{"formula": "hexagonal MoS2(0001)/rhombohedral Al2O3(0001) interface", "xc": "r2SCAN+rVV10 with HSE06 band edges", "VBO (film relative to the substrate) [eV]": 1.37, "CBO (film relative to the substrate) [eV]": -5.38}
{"formula": "R-3m B13C2(01-12) on I-42d MgGeP2(100)", "xc": "r2SCAN+rVV10", "shortest interatomic distance across the interface [Å]": 1.89, "interfacial dipole energy [eV]": -0.17}
{"formula": "6H-SiC(000-1)–Zr3Ir interface", "xc": "r2SCAN with HSE06 band edges", "remark": "this method failed its lab check", "Schottky barrier Φ_n [eV]": 1.27, "Schottky barrier Φ_p [eV]": 1.64}
{"formula": "a-MgZnO2–Si interface", "xc": "r2SCAN with hybrid band edges", "remark": "a learned potential made the glass; this method failed its lab check", "CBO (insulator relative to the semiconductor) [eV]": -0.183, "VBO (semiconductor relative to the insulator) [eV]": 3.095}
{"formula": "interface of Al0.1875Ga0.8125Sb with GaSb, coherently strained to (001)-oriented AlAs0.0625Sb0.9375", "xc": "HSE06+SOC", "CBO (second layer relative to the first layer) [eV]": -0.127, "VBO (first layer relative to the second layer) [eV]": -0.096, "calculated band gap E_g of the first layer [eV]": 0.765, "calculated band gap E_g of the second layer [eV]": 0.542}
{"formula": "TaN(10-10) [P-6m2] on top of cubic NbN(100)", "xc": "r2SCAN+rVV10", "interfacial work of separation [J/m^2]": 1.84, "shortest interatomic distance across the interface [Å]": 2.05, "contact potential difference V_CPD [eV]": 2.39}
{"formula": "Rh(001)/Sr-terminated orthorhombic perovskite-type SrHfO3(010) stack", "xc": "r2SCAN+rVV10 with HSE06 band edges", "Schottky barrier Φ_n [eV]": 2.64}
{"formula": "HfSe3(001)/AlP(110) interface", "xc": "r2SCAN+rVV10 with HSE06 band edges", "VBO (film relative to the substrate) [eV]": -0.49, "CBO (film relative to the substrate) [eV]": -1.93}
{"formula": "P6/mmm YSi2(11-20) on P-3m1 TiS2(0001)", "xc": "r2SCAN+rVV10 with HSE06 band edges", "remark": "this method failed a lab check: a barrier's change between two metals on one substrate", "Schottky barrier Φ_n [eV]": 0.24, "Schottky barrier Φ_p [eV]": 0.37}
{"formula": "YScO3(100) on top of IrO2(100)", "xc": "r2SCAN+rVV10", "remark": "this method missed its lab check", "film's static dielectric constant along the surface normal": 20.2}
{"formula": "NbGa3(001) on top of WO3(001)", "xc": "r2SCAN+rVV10", "remark": "this method failed a lab check: work of separation", "interfacial work of separation [J/m^2]": 0.95}
{"formula": "monolayer antimonene supported on W(110)", "xc": "r2SCAN+rVV10", "W_ad (unrelaxed) [J/m^2]": 1.861, "height of the monolayer above the substrate surface [Å]": 2.525, "contact work function [eV]": 4.961, "VL shift on addition of the two-dimensional layer [eV]": -0.559}
{"formula": "ZrPd3 on GaAs(001)", "xc": "r2SCAN", "interfacial energy [J/m^2]": 1.11}
{"formula": "RuAl2(101)/AgAlS2(110) interface", "xc": "r2SCAN+rVV10 with HSE06 band edges", "VBO (film relative to the substrate) [eV]": 2.25, "CBO (film relative to the substrate) [eV]": -0.35}
{"formula": "TiO2(112) [I41/amd]/KF(100) interface", "xc": "r2SCAN+rVV10 with HSE06 band edges", "VBO (film relative to the substrate) [eV]": 0.06, "CBO (film relative to the substrate) [eV]": -4.75}
{"formula": "YScO3(100) on top of BP(110)", "xc": "r2SCAN+rVV10", "interfacial work of separation [J/m^2]": 1.78, "shortest interatomic distance across the interface [Å]": 1.47, "interfacial dipole energy [eV]": -2.10}
{"formula": "AlInP2(100) [zincblende (110)]/SrCO3(001) interface", "xc": "r2SCAN+rVV10 with HSE06 band edges", "VBO (film relative to the substrate) [eV]": 2.32, "CBO (film relative to the substrate) [eV]": -1.90}
{"formula": "CoSi2(110)/Si(110) interface with Pt substituted for Co", "case": "1.59 x 10^14 cm^-2", "xc": "r2SCAN", "remark": "the contact is strongly strained; an idealized interface; this method failed its lab check", "dopant energy at the interface relative to that in bulk CoSi2 [eV]": -0.14}
{"formula": "R-3m Bi(01-12) on I41/amd ZrSiO4(110)", "xc": "r2SCAN+rVV10", "shortest interatomic distance across the interface [Å]": 3.02, "interfacial dipole energy [eV]": -0.18}
{"formula": "PtTeSe/GaS bilayer", "xc": "HSE06 with r2SCAN's spin-orbit shift", "calculated band gap E_g of the bottom layer [eV]": 3.297, "calculated band gap E_g of the top layer [eV]": 1.131}
{"formula": "CdSe(0001)–NbN interface", "xc": "r2SCAN with HSE06 band edges", "remark": "this method failed a lab check: a barrier's change between two contacts on one III–V crystal; this method failed a lab check: a barrier's change between two nitrides or other such compounds on Si or Ge", "Schottky barrier Φ_n [eV]": -0.06, "Schottky barrier Φ_p [eV]": 1.48}
{"formula": "Si(111)–Nb4N5 interface", "xc": "r2SCAN", "interfacial energy [J/m^2]": 1.41}
{"formula": "P-1 HfZrO4(001) [baddeleyite (001)] on Fm-3m HfO2(110)", "xc": "r2SCAN+rVV10", "interfacial work of separation [J/m^2]": 2.25, "shortest interatomic distance across the interface [Å]": 1.93, "interfacial dipole energy [eV]": 1.56}
{"formula": "GaS/WTe2 bilayer", "xc": "r2SCAN+rVV10 with HSE06 band edges", "CBO (top layer relative to the bottom layer) [eV]": 0.056}
{"formula": "BeTe(110)–Ba interface", "xc": "r2SCAN with HSE06 band edges", "remark": "this method failed a lab check: a barrier's change between two contacts on one III–V crystal; this method failed a lab check: a barrier's change between two nitrides or other such compounds on Si or Ge", "Schottky barrier Φ_n [eV]": 0.98, "Schottky barrier Φ_p [eV]": 1.42}
{"formula": "In4Se3(010) on top of CsN3(110)", "xc": "r2SCAN+rVV10", "interfacial work of separation [J/m^2]": 0.09, "shortest interatomic distance across the interface [Å]": 3.66, "interfacial dipole energy [eV]": 0.62}
{"formula": "CaZrO3/KTaO3 on NdScO3(001)", "xc": "a dielectric-dependent hybrid+SOC", "remark": "this method failed a lab check: barrier for electrons", "CBO (second layer relative to the first layer) [eV]": -2.088}
{"formula": "amorphous Al0.6B0.4O1.09N0.27 on 4H-SiC", "xc": "dielectric-dependent PBE0", "remark": "a learned potential made the glass", "calculated E_g (insulator) [eV]": 7.019}
{"formula": "Al0.375Ga0.625P0.5Sb0.5/Zn0.375Mg0.625S0.4375Se0.5625 on GaAs(110)", "xc": "HSE06+SOC", "VBO (first layer relative to the second layer) [eV]": 1.998, "calculated band gap E_g of the first layer [eV]": 1.083, "calculated band gap E_g of the second layer [eV]": 3.284}
{"formula": "NiSi2(111)/MoSe2(0001) interface", "xc": "r2SCAN+rVV10 with HSE06 band edges", "remark": "this method failed a lab check: a barrier's change between two metals on one substrate", "Schottky barrier Φ_n [eV]": 0.56, "Schottky barrier Φ_p [eV]": 0.84}
{"formula": "a-Si0.6Pr0.4O1.8–GaN interface", "xc": "r2SCAN with hybrid band edges", "remark": "a learned potential made the glass; this method failed a lab check: barrier for electrons; 4f levels left out", "CBO (insulator relative to the semiconductor) [eV]": 2.845}
{"formula": "Hg0.1875Zn0.8125Se/MgS0.4375Se0.5625 on InP(001)", "xc": "HSE06+SOC", "CBO (second layer relative to the first layer) [eV]": 1.015, "VBO (first layer relative to the second layer) [eV]": 1.195, "calculated band gap E_g of the first layer [eV]": 1.519, "calculated band gap E_g of the second layer [eV]": 3.729}